DFT results

A sheet of Sn2SSe was studied in PBEsol, where its electron affinity equals 3.39 eV.